Calculations on a Si atom (bonded to 3 O at 1.62 to 1.67 Å and 1 Si at 2.51 Å; 1.4 Å from the defect's centre; 2.4 Å into the amorphous SiO2 from the Si/SiO2 interface at the channel's upper face) at an O vacancy (charge 0; 2.2 Å into the amorphous SiO2 from the Si/SiO2 interface at the channel's upper face) in a stack of ZrO2 on SiO2/Si(001) with PBEsol ΔSCF on HSE06 geometries (remark: atoms' shifts narrowly missed their lab check; one small model of the interface; the frozen core made Si's shifts 12% too large in test molecules; includes this model's interface dipole) yield a Si 2p core-level binding-energy shift ΔE_B from the average peak position inside the pristine silicon of 2.89 eV, an initial-state component of the Si 2p binding-energy shift, referenced to the average peak position inside the pristine silicon of 1.45 eV and a Si 2p final-state shift, referenced to the mean peak position in the interior of the pristine Si of 1.44 eV.

With PBEsol ΔSCF on HSE06 geometries, we obtain for a Si atom (bonded to 1 O at 1.64 Å and 3 Si at 2.34 to 2.38 Å; 3.2 Å from the defect's centre; 1.0 Å into the Si from the interface) at interstitial H (charge +1; 1.7 Å into the Si from the interface) in a stack of Si(110)–SiO2 interface (remark: atoms' shifts narrowly missed their lab check; one small model of the interface; the frozen core made Si's shifts 12% too large in test molecules) a Si 2p core-level binding-energy shift ΔE_B from the average peak position inside the pristine silicon of 1.27 eV, an initial-state component of the Si 2p binding-energy shift, referenced to the average peak position inside the pristine silicon of 0.94 eV and a Si 2p final-state shift, referenced to the mean peak position in the interior of the pristine Si of 0.33 eV.

Calculations on a Si atom (bonded to 1 H at 1.47 Å, 2 O at 1.65 to 1.67 Å and 1 N at 1.78 Å; bonded to the added H; 2.5 Å into the amorphous Si4O5N2 from the interface) at an O vacancy with added H (charge -1; 2.1 Å into the amorphous Si4O5N2 from the interface) in a stack of Si(001)–Si4O5N2 interface with r2SCAN ΔSCF on HSE06 geometries (remark: atoms' shifts narrowly missed their lab check; one small model of the interface; the frozen core made Si's shifts 12% too large in test molecules; includes this model's interface dipole) yield a Si 2p core-level binding-energy shift ΔE_B from the average peak position inside the pristine silicon of 3.15 eV.

Calculations on a Si atom (bonded to 1 H at 1.46 Å, 2 O at 1.62 to 1.65 Å and 1 N at 1.72 Å; bonded to the added H; 1.8 Å into the amorphous SiO2 from the interface at the Si face (0001) of 4H-SiC) at an O vacancy with added H (charge 0; spin moment 1 μB; 1.6 Å into the amorphous SiO2 from the interface at the Si face (0001) of 4H-SiC) in a stack of nitrided SiO2 on the (0001) and (000-1) faces of 4H-SiC with HSE06 ΔSCF (remark: atoms' shifts narrowly missed their lab check; one small model of the interface; the mean of any spin-split line; a lower structure may be missing; the frozen core made Si's shifts 12% too large in test molecules; includes this model's interface dipole) yield a Si 2p CLS vs. the mean BE inside defect-free 4H-SiC of 1.25 eV.